Computed values

the B2 AlPt (110) surface (space group Pm-3m) (6.5 Å thick) was studied in PBEsol, where its work function equals 4.8 eV.